First-principles data

Within HSE06 hybrid DFT, TiMoZrHfO8 (P222) (+1.6% axial strain along [010] at fixed cross-section) is found to have a computed energy gap of 1.96 eV.
Ba2SeH2 (I4/mmm) (+1.6% uniaxial strain along [100]) was studied in ωB97X, where its computed energy gap equals 7.57 eV.
In4HgAs4Se (R3m) (shear strain of +0.75% between the [0001] and [1-100] directions) was studied in DFT (PBEsol), where its computed energy gap equals 0.00 eV.
Within vdW-DF3-opt2, Nb5CN4 (R-3m) (at 20 gigapascals) is found to have a computed energy gap of 0.00 eV.
Within r2SCAN meta-GGA, CuNi6Ir (P4/mmm) is found to have a computed energy gap of 0.00 eV.
sulfur (I4/mmm) (at 3 gigapascals) was studied in r2SCAN+D3(BJ), where its computed energy gap equals 0.00 eV. Measurements on S (orthorhombic, Fddd) at ambient pressure find a band gap of 2.6 eV.
Within PBEsol+DMFT, RuTiSrBaO6 (F-43m) (+3% [111] uniaxial strain) is found to have a computed energy gap of 0.00 eV.
Mo3Pt12Al (P4/mmm) was studied in OFR2, where its computed energy gap equals 0.00 eV.
Within HSE06 hybrid DFT, CoCaS2O8 (C2/m) (+1% axial strain along [100] at fixed cross-section) is found to have a computed energy gap of 4.97 eV.
Within HLE17, Sn2MoO6 (P42/mnm) is found to have a computed energy gap of 0.40 eV.
Within HSE06@PBE, B1 lithium chloride is found to have a computed energy gap of 7.88 eV. Measurements on it find a band gap of 9.4 eV (rock salt, mostly low-temperature values).
Within r2SCAN meta-GGA, Ti2NbZr3Ge4 (Amm2) ((100)-plane biaxial strain: +0.8%) is found to have a computed energy gap of 0.00 eV.